First-principles data

Compound & Case & Method & Remark & Initial-state In 1s core-level shift (CLS) from the mean In binding energy in the defect-free film [eV] & Initial-state indium 1s core-electron binding energy minus that of the same atom without the defect [eV] \\
\hline
amorphous InGaZnO4 & In atom (bonded to 6 O; 3.74 Å from the defect) at an O vacancy (charge +2; the missing O was bonded to 1 In, 1 Ga and 2 Zn; nearest metals Zn at 2.2 Å, Zn at 2.4 Å, In at 2.4 Å, Ga at 3.0 Å and In at 3.6 Å) & r²SCAN & not checked against measurements; a learned potential made the glass; includes a lasting rearrangement of the glass; without the cell's charged background, about 0.2 eV higher per unit of positive charge; with the core hole its sign may differ & -0.47 & -0.21 \\
amorphous indium gallium zinc oxide with an atomic ratio of In:Ga:Zn = 4:1:1 & In atom (bonded to 5 O; 3.90 Å from the defect) at an O vacancy (charge +2; the missing O was bonded to 3 In and 1 Zn; nearest metals In at 2.4 Å, In at 2.6 Å, Zn at 2.6 Å, In at 2.7 Å and In at 3.3 Å) & r²SCAN & not checked against measurements; a learned potential made the glass; without the cell's charged background, about 0.2 eV higher per unit of positive charge; with the core hole its sign may differ & 0.24 & -0.08 \\
amorphous In-Ga-Zn oxide (In:Ga:Zn = 5:1:3) & In atom (bonded to 6 O; 3.66 Å from the defect) at interstitial H (charge -1; as H on metal; nearest metals In at 1.8 Å, In at 2.1 Å, Zn at 2.3 Å, In at 3.2 Å and In at 3.3 Å) & r²SCAN & not checked against measurements; a learned potential made the glass; usually not the lowest form at this charge; includes a lasting rearrangement of the glass; without the cell's charged background, about 0.2 eV higher per unit of positive charge; with the core hole its sign may differ & -0.16 & 0.03 \\
amorphous In-Zn oxide (In:Zn = 1:1) & In atom (with a share of the trapped electrons; neighbours O at 2.11, 2.16, 2.16, 2.25 and 2.27 Å; nearest metal In at 2.82 Å; 3.74 Å from the defect) at an O vacancy holding one H (charge -1; as H on metal; the missing O was bonded to 1 In and 3 Zn; nearest metals Zn at 1.8 Å, Zn at 2.1 Å, In at 2.2 Å, Zn at 2.4 Å and Zn at 3.3 Å) & r²SCAN & not checked against measurements; a learned potential made the glass; it may ionize in a larger cell; metals trap two of the electrons, and in HSE06 such forms are almost never as stable as charge +1; without the cell's charged background, about 0.2 eV higher per unit of positive charge; with the core hole its sign may differ & -0.08 & 0.30 \\
amorphous indium gallium zinc oxide with an atomic ratio of In:Ga:Zn = 2:1:1 & In atom (bonded to 6 O; 3.87 Å from the defect) at an O vacancy holding one H (charge -1; as H on metal; the missing O was bonded to 2 In and 1 Ga; nearest metals Ga at 1.5 Å, In at 1.7 Å, In at 2.3 Å, Ga at 3.8 Å and In at 3.9 Å) & r²SCAN & not checked against measurements; a learned potential made the glass; metals trap two of the electrons, and in HSE06 such forms are almost never as stable as charge +1; without the cell's charged background, about 0.2 eV higher per unit of positive charge; with the core hole its sign may differ & 0.09 & -0.10 \\
amorphous indium gallium zinc oxide with an atomic ratio of In:Ga:Zn = 5:1:6 & In atom (bonded to 6 O; to 5 O without the defect; 2.23 Å from the defect) at an O vacancy (charge +2; the missing O was bonded to 2 In and 2 Zn; nearest metals Zn at 1.9 Å, In at 2.2 Å, In at 2.3 Å, Zn at 2.6 Å and Ga at 3.2 Å) & r²SCAN & not checked against measurements; a learned potential made the glass; without the cell's charged background, about 0.2 eV higher per unit of positive charge; with the core hole its sign may differ & 0.14 & 0.30 \\
amorphous In-Ga-Zn oxide (In:Ga:Zn = 10:1:1) & In atom (bonded to 6 O; 3.62 Å from the defect) at interstitial H (charge +1; as a hydroxyl; nearest metals Zn at 2.2 Å, In at 2.6 Å, In at 2.7 Å, In at 2.8 Å and In at 2.9 Å) & r²SCAN & not checked against measurements; a learned potential made the glass; without the cell's charged background, about 0.2 eV higher per unit of positive charge; with the core hole its sign may differ & 0.05 & 0.20 \\
amorphous In-Ga-Zn oxide (In:Ga:Zn = 1:1:4) & In atom (bonded to 5 O; to 6 O without the defect; 2.60 Å from the defect) at an O vacancy holding two H (charge +2; as one H on metal and a hydroxyl; the missing O was bonded to 1 In and 3 Zn; nearest metals Zn at 1.9 Å, Zn at 2.0 Å, Zn at 2.4 Å, In at 2.6 Å and Ga at 3.1 Å) & r²SCAN & not checked against measurements; a learned potential made the glass; without the cell's charged background, about 0.2 eV higher per unit of positive charge; with the core hole its sign may differ & 0.15 & 0.59 \\
a-In-Zn-O (cation ratio In:Zn = 1:3) & In atom (bonded to 4 O and 1 H; to 5 O without the defect; 2.09 Å from the defect) at interstitial H (charge -1; as H on metal; nearest metals In at 2.0 Å, In at 2.1 Å, Zn at 2.4 Å, Zn at 2.6 Å and Zn at 2.7 Å) & r²SCAN & not checked against measurements; a learned potential made the glass; usually not the lowest form at this charge; without the cell's charged background, about 0.2 eV higher per unit of positive charge; with the core hole its sign may differ & 0.28 & -0.01 \\
amorphous In2O3 & In atom (bonded to 6 O; 3.70 Å from the defect) at an O vacancy (charge 0; the missing O was bonded to 3 In; nearest metals In at 1.5 Å, In at 1.8 Å, In at 3.0 Å, In at 3.6 Å and In at 3.7 Å) & r²SCAN & not checked against measurements; a learned potential made the glass; with the core hole its sign may differ & 0.03 & -0.02 \\
a-In-Ga-O (cation ratio In:Ga = 1:2) & In atom (bonded to 6 O; 3.97 Å from the defect) at an O vacancy holding one H (charge +1; as H on metal; the missing O was bonded to 1 In and 3 Ga; nearest metals Ga at 2.1 Å, Ga at 2.1 Å, In at 2.2 Å, Ga at 2.4 Å and Ga at 3.2 Å) & r²SCAN & not checked against measurements; a learned potential made the glass; without the cell's charged background, about 0.2 eV higher per unit of positive charge; with the core hole its sign may differ & 0.30 & 0.25 \\
amorphous indium gallium zinc oxide with an atomic ratio of In:Ga:Zn = 3:2:1 & In atom (neighbours O at 2.14, 2.14, 2.19, 2.20 and 2.31 Å; H at 1.86 Å; nearest metal Ga at 3.01 Å; 1.86 Å from the defect) at an O vacancy holding one H (charge +1; as H on metal; the missing O was bonded to 3 In and 1 Ga; nearest metals Ga at 2.1 Å, In at 2.2 Å, In at 2.3 Å, In at 2.6 Å and Zn at 3.6 Å) & r²SCAN & not checked against measurements; a learned potential made the glass; without the cell's charged background, about 0.2 eV higher per unit of positive charge; with the core hole its sign may differ & 0.05 & 0.14 \\
amorphous In-Ga oxide (In:Ga = 3:1) & In atom (with a share of the trapped electrons; neighbours O at 2.09, 2.10, 2.13 and 2.37 Å; nearest metal In at 2.98 Å; 3.73 Å from the defect) at interstitial H (charge -1; as a hydroxyl; nearest metals In at 2.6 Å, In at 2.8 Å, In at 2.8 Å, In at 2.9 Å and Ga at 3.0 Å) & r²SCAN & not checked against measurements; a learned potential made the glass; the structure isn't a minimum in HSE06; it may ionize in a larger cell; metals trap two of the electrons, and in HSE06 such forms are almost never as stable as charge +1; includes a lasting rearrangement of the glass; without the cell's charged background, about 0.2 eV higher per unit of positive charge; with the core hole its sign may differ & 0.44 & 0.43 \\
amorphous indium gallium zinc oxide with an atomic ratio of In:Ga:Zn = 1:2:1 & In atom (neighbours O at 2.06, 2.09, 2.12, 2.17 and 2.37 Å; nearest metal Zn at 2.86 Å; 3.92 Å from the defect) at an O vacancy (charge +2; the missing O was bonded to 1 In and 2 Ga; nearest metals In at 1.8 Å, Ga at 1.9 Å, Ga at 2.2 Å, Ga at 3.5 Å and Zn at 3.7 Å) & r²SCAN & not checked against measurements; a learned potential made the glass; includes a lasting rearrangement of the glass; without the cell's charged background, about 0.2 eV higher per unit of positive charge; with the core hole its sign may differ & -0.10 & -0.21 \\
amorphous In-Ga oxide (In:Ga = 2:1) & In atom (bonded to 6 O; 2.38 Å from the defect) at interstitial H (charge +1; as a hydroxyl; nearest metals In at 2.4 Å, In at 2.6 Å, In at 2.7 Å, In at 2.7 Å and Ga at 2.9 Å) & r²SCAN & not checked against measurements; a learned potential made the glass; without the cell's charged background, about 0.2 eV higher per unit of positive charge; with the core hole its sign may differ & 0.46 & 0.31 \\
amorphous indium gallium zinc oxide with an atomic ratio of In:Ga:Zn = 3:1:1 & In atom (bonded to 5 O; 3.88 Å from the defect) at an O vacancy (charge +2; the missing O was bonded to 2 In, 1 Ga and 1 Zn; nearest metals Zn at 2.1 Å, In at 2.5 Å, In at 2.5 Å, Ga at 2.7 Å and In at 3.5 Å) & r²SCAN & not checked against measurements; a learned potential made the glass; includes a lasting rearrangement of the glass; without the cell's charged background, about 0.2 eV higher per unit of positive charge; with the core hole its sign may differ & 0.11 & 0.11 \\
amorphous indium gallium zinc oxide with an atomic ratio of In:Ga:Zn = 4:2:3 & In atom (bonded to 6 O; 3.94 Å from the defect) at an O vacancy holding two H (charge +2; as one H on metal and a hydroxyl; the missing O was bonded to 3 In; nearest metals In at 2.0 Å, In at 2.2 Å, In at 2.2 Å, Ga at 3.0 Å and Zn at 3.1 Å) & r²SCAN & not checked against measurements; a learned potential made the glass; without the cell's charged background, about 0.2 eV higher per unit of positive charge; with the core hole its sign may differ & -0.40 & 0.14 \\
amorphous indium gallium zinc oxide with an atomic ratio of In:Ga:Zn = 1:4:1 & In atom (bonded to 5 O; 3.39 Å from the defect) at an O vacancy holding one H (charge -1; as H on metal; the missing O was bonded to 1 In and 2 Ga; nearest metals Ga at 1.4 Å, In at 1.9 Å, Ga at 2.1 Å, In at 3.4 Å and Ga at 3.5 Å) & r²SCAN & not checked against measurements; a learned potential made the glass; metals trap two of the electrons, and in HSE06 such forms are almost never as stable as charge +1; without the cell's charged background, about 0.2 eV higher per unit of positive charge; with the core hole its sign may differ & 0.11 & -0.25 \\
amorphous indium gallium zinc oxide with an atomic ratio of In:Ga:Zn = 2:1:2 & In atom (bonded to 5 O; 2.95 Å from the defect) at an O vacancy holding one H (charge -1; as H on metal; the missing O was bonded to 3 In; nearest metals In at 2.1 Å, In at 2.1 Å, In at 2.2 Å, Ga at 3.3 Å and In at 3.3 Å) & r²SCAN & not checked against measurements; a learned potential made the glass; metals trap two of the electrons, and in HSE06 such forms are almost never as stable as charge +1; without the cell's charged background, about 0.2 eV higher per unit of positive charge; with the core hole its sign may differ & -0.14 & -0.12 \\
amorphous indium gallium zinc oxide with an atomic ratio of In:Ga:Zn = 3:1:2 & In atom (bonded to 6 O; 3.45 Å from the defect) at interstitial H (charge +1; as a hydroxyl; nearest metals In at 2.4 Å, In at 2.6 Å, In at 2.8 Å, In at 2.9 Å and In at 3.4 Å) & r²SCAN & not checked against measurements; a learned potential made the glass; without the cell's charged background, about 0.2 eV higher per unit of positive charge; with the core hole its sign may differ & 0.02 & -0.04 \\